Simulation summary

MgGa2Se2Te2 (C2), -1% biaxial strain in the (100) plane / DFT-HSE06 / calculated band gap E_g 2.4 eV